DFT results

| Formula | Symmetry | Method | ⟨ħω_LO⟩ [meV] |
|---|---|---|---|
| La3YO6 | Ia-3 | r²SCAN | 66 |
| Sr2PdHfO6 (strontium palladium hafnium oxide) | P2_1/c, monoclinic | r²SCAN | 63 |